Simulation summary

crystal, case, method, remark, impurity segregation energy at the most favourable site with respect to a substitutional lattice site in bulk RhAl (negative = exothermic) [eV]
substitutional Si on the Rh site at the Σ3 (112)[1-10] symmetric tilt grain boundary of CsCl-type RhAl, A = 0.87 nm² per solute, RPBE, not checked against measurements, -1.15